Computed values

We ran PBE0-D3(BJ)//ωB97X-D3(BJ) on the exit-channel complex of the gas-phase Ti(CH3)Br3 + Al(CH3)3 → Ti(CH3)2Br2 + Al(CH3)2Br ligand exchange (calculated as a singlet) (remark: not checked against measurements) and found that its ΔH(298 K) relative to separated reactants is -63.2 kJ mol⁻¹.